DFT results

crystal & symmetry & case & method & remark & result \\
\hline
Cd2Zn3S2Se3 & Cm & neutral S-on-Se antisite (next to 4 Zn), 30-atom cell, from the pure elements & MACE-MPA-0 (machine-learned potential) & - & energy of formation -0.05 eV \\
AlGaAsSb & Cm, No. 8 & Mg-for-Ga substitution (MgGa) (site 1 of 3), 1 in 9 & r²SCAN+D3(BJ) & doubtful & substitution energy 0.03 eV \\
InPdPtY & - & film, in (110) orientation,, about 12 Å thick, with Ga for the outermost In & DFT-HSE06 & - & electronic density of states near the Fermi level (within about 0.2 eV) 0.478 states/eV per atom \\
Ti3Hf5C8 & P1, No. 1 & neutral Ti antisite on the Hf site (TiHf) (site 3 of 5), 48-atom cell & OFR2 & - & electronic density of states near the Fermi level (within about 0.4 eV) 0.154 states/eV per atom \\
Ge5As & C2/m & - & DFT-HSE06 & - & theoretical energy gap 0.00 eV \\
Zn4CdTe5 (100) & I-4, No. 82 & 9.7 Å film & HISS+SOC & - & theoretical energy gap 2.35 eV \\
BaSrBiCl & Cm & - & DFT-HSE06 & - & electron effective mass 0.23 m₀ \\
Bi3PS3 (010) & P21/m, No. 11 & 10.2 Å film & DFT-HSE06 & - & theoretical lowest direct bandgap 0.444 eV \\
BaLi2AsP & Fmm2, No. 42 & - & vdW-DF-cx & - & Hill-averaged shear modulus GH 38.98 GPa; Young's modulus (Voigt–Reuss–Hill average) 89.32 GPa; Poisson's ratio from the Hill-averaged bulk and shear moduli 0.146; longitudinal sound velocity vl (polycrystalline) 4.811 km s⁻¹; polycrystalline transverse sound velocity 3.098 km s⁻¹; elastic-constant Debye temperature TD 366.9 K \\
Ca4GeTe5 & I4/mmm, No. 139 & - & DFT-PBEsol & - & refractive index at a wavelength of 193 nm 1.507; absorption index k at 193 nm 2.031 \\
SnHf4Ge (101) & P4/mcc, No. 124 & 8.4 Å film & DFT (LDA) & doubtful: it includes the strain energy of another functional's geometry & surface energy σ 2.07 J/m² \\
MnAsSe4 & - & sheet & DFT-HSE06 & - & highest spin magnetic moment among all atomic sites 3.368 Bohr magnetons \\